Simulation summary

At the r²SCAN+U shifted to the HSE06 gap level, SrFe(SeO4)2 (P-1, triclinic) shows a refractive index at 589 nm (nearly perpendicular to the ab plane) of 1.83, a refractive index at 589 nm (at 20° from b) of 1.88 and a refractive index at 589 nm (at 48° from a) of 1.89. At the r²SCAN level, Mg3Pd3AgZn2 (P-62m, hexagonal) shows a width of hyperbolic range of 0.00 eV and a mean interband ε2 from 800 to 2500 nm of 36.